Calculated properties

| Formula | Case | Theory | Remark | Molecular adsorption energy (negative if bound) [eV] |
|---|---|---|---|---|
| bare W(110) | HfCl4 adsorbed on a full inhibitor layer of butylphosphonic acid (bound by BuPO3H2 → PC4H10O3* + ½ H2; 5.4 per nm²), 1.48 nm² cell | rev-vdW-DF2//r2SCAN+rVV10 | not checked against measurements; the reference layer relaxed to a lower form | -0.40 |
| bare Ge(100), with buckled dimers (p(2×2)) | methylsilane adsorbed, 1.28 nm² cell | optB88-vdW//r2SCAN+rVV10 | not checked against measurements | -0.48 |
| amorphous Al2O3 with 7.2 OH per nm² | tricarbonyl(trimethylenemethane)ruthenium adsorbed on a full inhibitor layer of ethanol (bound by EtOH + OH* → C2H5O* + H2O; 5.4 per nm²), 1.11 nm² cell | rev-vdW-DF2//r2SCAN+rVV10 | not checked against measurements; one patch of a glass that a learned potential made; the slab has a lower form | -0.47 |
| amorphous TiO2 with 4.1 OH per nm² | tetrakis(dimethylamido)hafnium adsorbed on a full inhibitor layer of ethanol (bound by EtOH + OH* → C2H5O* + H2O; 4.1 per nm²), less one molecule per cell,, 1.46 nm² cell | HSE06-D3(BJ)//r2SCAN+rVV10 | not checked against measurements; one patch of a glass that a learned potential made | -1.75 |
| a-SiO2 in the dried state (surface concentration of free OH: 1.4/nm²) with Si sites that are strained and exposed | AsH3 adsorbed, 1.45 nm² of surface per supercell | optB88-vdW//r2SCAN+rVV10 | not checked against measurements; one patch of a glass that a learned potential made; the slab has a lower form | -0.42 |
| β-phase Si3N4(0001) covered by 6.0 OH and 6.0 NH per nm² | acetylacetone (enol) adsorbed, 1.50 nm² of surface per supercell | r2SCAN+rVV10 | not checked against measurements; the slab has a lower form | -0.80 |
| bare TiN(100) | MoF6 adsorbed on a full inhibitor layer of butylphosphonic acid (bound by BuPO3H2 → PC4H10O3* + ½ H2; 5.6 per nm²), 1.78 nm² cell | optB88-vdW//r2SCAN+rVV10 | not checked against measurements; the adsorbed precursor is ionized, so this holds only at about one per cell | -1.16 |
| bare copper(111) | tetrakis(dimethylamido)hafnium adsorbed on a full inhibitor layer of acetic acid (bound by AcOH → C2H3O2* + ½ H2; 6.7 per nm²), 1.48 nm² of surface per supercell | optB88-vdW//r2SCAN+rVV10 | not checked against measurements | -0.75 |
| bare Ru(0001) | phenylphosphonic acid adsorbed, 1.01 nm² cell | RPBE//r2SCAN+rVV10 | not checked against measurements | -0.80 |
| bare platinum(111) | tetrakis(dimethylamido)hafnium adsorbed on a full inhibitor layer of acetylacetone (enol) (bound by Hacac → C5H7O2* + ½ H2; 2.4 per nm²), 1.67 nm² of surface per supercell | r2SCAN+rVV10 | not checked against measurements | -0.87 |
| bare cobalt(0001) | MoCl5 adsorbed on a full inhibitor layer of acetic acid (bound by AcOH → C2H3O2* + ½ H2; 6.8 per nm²), less one molecule per cell,, 1.47 nm² of surface per supercell | rev-vdW-DF2//r2SCAN+rVV10 | not checked against measurements; it binds more strongly between the inhibitors; the adsorbed precursor is ionized, so this holds only at about one per cell | -1.48 |
| bare molybdenum(110) | methoxo(methyl)bis(methylcyclopentadienyl)hafnium adsorbed, 1.12 nm² of surface per supercell | r2SCAN+rVV10 | crowded by its periodic images; the adsorbed molecule has a nearly broken bond | -2.82 |
| hydroxylated monoclinic ZrO2(-111) with 4.5 bridging OH nm⁻² | tetrakis(dimethylamido)zirconium adsorbed on a full inhibitor layer of (dimethylamino)trimethylsilane (bound by SiMe3(NMe2) + H* → SiC3H9* + C2H7N; 3.0 per nm²), 1.33 nm² of surface per supercell | optB88-vdW//r2SCAN+rVV10 | not checked against measurements | -0.93 |
| a-HfO2 with a surface OH coverage of 6.7 per nm² | (3-aminopropyl)triethoxysilane adsorbed, 1.19 nm² of surface per supercell | rev-vdW-DF2//r2SCAN+rVV10 | not checked against measurements; one patch of a glass that a learned potential made | -1.78 |
| amorphous Si2N2O with 1.7 NH2, 3.4 OH and 3.4 NH per nm² | SiCl4 adsorbed, 1.18 nm² cell | optB88-vdW//r2SCAN+rVV10 | not checked against measurements; one patch of a glass that a learned potential made; the slab has a lower form | -0.55 |